First-principles data

| Compound | Case | Functional | Remark | Result |
|---|---|---|---|---|
| Co_2/α-cristobalite SiO2(101), Cl coverage 4.9 per nm² | lowest form found, unreacted with the surface | rev-vdW-DF2 | the same calculation in r2SCAN+rVV10 missed its lab check; rests on an intact structure that is metastable against reacting with the surface | energy per atom above the bulk-metal reference 3.59 eV; per-atom atomization energy of the supported cluster, to free atoms and the bare surface 1.58 eV |
| amorphous HfO2 with 6.7 OH per nm² | Si atom (bonded to 2 H and 2 N) of intact adsorbed SiH2(NMe2)2, coverage 0.84 per nm² | HSE06 ΔSCF on r²SCAN+rVV10 geometries | not checked against measurements; one small patch, and a learned potential made the glass | core-level Si 2p3/2 binding-energy shift (relative to Si bonded to 2 H and 2 N in gaseous SiH2(NMe2)2) -0.45 eV |